Simulation summary

formula; space group; system; method; remark; Fe impurity formation energy, referenced to bulk Fe and N₂ [eV]
tetragonal Ta₄N₃; I4/mmm; Fe at the N position (Fe_N), B1-derived structure with ordered vacancies, energetically preferred inequivalent site; optB86b-vdW on r2SCAN geometries; not checked against measurements; 5.60